First-principles data

| Compound | Symmetry | Case | Theory | Remark | Result |
|---|---|---|---|---|---|
| monoclinic Sr₂V₃O₈ | C2/m, no. 12 | - | r²SCAN+U and HSE06 | - | wavenumber of the highest-lying longitudinal polar phonon 838 1/cm |
| monoclinic Ca₂RhHfO₆ | P2₁/c, no. 14 | at T = 300 K | r²SCAN | - | third- to second-order force ratio F_3/F_2 in percent at classical thermal displacements 16; Γ_4ph as a percentage of Γ_total for heat-carrying phonons 6; percentage of κ_lat carried by phonon coherences 7 |
| GaNb3O9 | Pmc21 | holes | HSE06 + SOC | - | thermopower S with 1e+18 carriers/cm³ at 300 K 686 μV K⁻¹; thermopower S with 1e+19 carriers/cm³ at 300 K 488 μV K⁻¹; thermopower S with 1e+20 carriers/cm³ at 300 K 291 μV K⁻¹; thermopower S with 1e+21 carriers/cm³ at 300 K 109 μV K⁻¹ |
| tetragonal BaBr₂F₈ | I4̄, no. 82 | - | r²SCAN | - | powder SHG coefficient 0.54 pm/V; largest nonlinear optical coefficient d with fundamental and second harmonic polarised in the same direction 0.74 pm/V; Miller's ratio 0.152 pm/V |
| monoclinic BaBi₂Mo₄O₁₆ | C2/c, no. 15 | - | r²SCAN | - | strongest IR peak position 670 1/cm; maximum IR mode intensity 3898 km/mol; total IR intensity 22180 km/mol; wavenumber of the highest-lying longitudinal polar phonon 975 1/cm |
| monoclinic InAlS₂ | C2/m, no. 12 | - | r²SCAN+rVV10 | - | max. phonon frequency 510 1/cm; mean phonon frequency 213 1/cm; Debye characteristic temperature from the first moment of the phonon spectrum 408 K; largest phonon band gap 19 1/cm; zero-point energy (ZPE) 39.6 meV atom⁻¹; specific heat capacity at constant volume c_V (T = 298 K) 0.430 J g⁻¹ K⁻¹ |
| Bi3InSe6 | R3m | - | r²SCAN+rVV10 | - | avg. on-site spring constant k of Bi 93 N/m; avg. on-site spring constant k of In 91 N/m; avg. on-site spring constant k of Se 80 N/m |
| clinopyroxene MgGeO₃ | - | n-type carriers | HSE06 + SOC | - | thermopower S with 1e+18 carriers/cm³ at 900 K -513 μV K⁻¹; thermopower S with 1e+19 carriers/cm³ at 900 K -317 μV K⁻¹; thermopower S with 1e+20 carriers/cm³ at 900 K -139 μV K⁻¹ |
| tetragonal Mg₂ZnCrN₄ | I4̄2m, no. 121 | - | r²SCAN | signs depend on the cell's orientation | d14 -7.6 pC/N; d36 -5.4 pC/N |
| HPC-Bi₂O₃ | - | - | r²SCAN + SOC | - | a-axis electrical conductivity per relaxation time σ/τ of the undoped material at 900 K 0.00012 ×10¹⁸ per Ω m s; σ_cc/τ at zero doping and T = 900 K 0.00012 ×10¹⁸ per Ω m s |
| rhombohedral Sr₃IrO₆ | R3̄, no. 148 | - | r²SCAN and HSE06 | - | strongest IR peak position 533 1/cm; maximum IR mode intensity 2504 km/mol; total IR intensity 8532 km/mol; wavenumber of the highest-lying longitudinal polar phonon 678 1/cm |
| trigonal Zn₂GeF₆ | P3̄1m, no. 162 | n-type carriers | r²SCAN + SOC | - | thermopower S with 1e+18 carriers/cm³ at 300 K -438 μV K⁻¹; thermopower S with 1e+19 carriers/cm³ at 300 K -245 μV K⁻¹; thermopower S with 1e+20 carriers/cm³ at 300 K -88 μV K⁻¹; thermopower S with 1e+21 carriers/cm³ at 300 K -22 μV K⁻¹ |
| HfF4 | P21/c | - | r²SCAN | - | rms vibrational amplitude of hafnium along a single axis at T = 0 K 0.027 Å; rms vibrational amplitude of fluorine along a single axis at T = 0 K 0.058 Å |
| rhombohedral BaMn(SO₄)₂ | R3̄, no. 148 | - | HSE | - | optical dielectric constant 2.72; index of refraction 1.65; birefringence δ 0.023; electronic zero-frequency reflectivity R(0) 0.060; electronic polarizability α_e 13.7 Å³ per formula unit |
| rhombohedral LaGa₃(BO₃)₄ | R32, no. 155 | n-type carriers | r²SCAN + SOC | - | thermopower S with 1e+18 carriers/cm³ at 300 K -615 μV K⁻¹; thermopower S with 1e+19 carriers/cm³ at 300 K -418 μV K⁻¹; thermopower S with 1e+20 carriers/cm³ at 300 K -228 μV K⁻¹; thermopower S with 1e+21 carriers/cm³ at 300 K -72 μV K⁻¹ |
| orthorhombic Tl₂Au₄S₃ | Pmmn, no. 59 | - | r²SCAN | - | static ε_r 20 |